Simulation summary

Formula; Symmetry; System; Method; Remark; Density of states within about 0.2 eV of the Fermi level [states/eV per atom]
(110) TaPdZn₂ surface; P4/mmm; 4.1 Å film; GGA-PBEsol; doubtful: the k-mesh, or the interpolation on it, may be too coarse; 0.727
(0001) Ni3Ti-type TiPt₃ surface; -; 6.7 Å film; optB86b-vdW; -; 0.711